First-principles data

Ti15TcN8 (titanium technetium nitride) [No. 44] by DFT (r2SCAN) => ΔE_f -1.39 eV atom⁻¹
Zr3Ge2 (zirconium germanide) [No. 127] by DFT (r2SCAN) => ΔE_f -0.90 eV atom⁻¹
Mn3Fe2Si3 (manganese iron silicide) [No. 193] by DFT (r2SCAN) => ΔE_f -0.36 eV atom⁻¹
HfNbB2 (hafnium niobium boride) [No. 38] by DFT-LDA => ΔE_f -0.80 eV atom⁻¹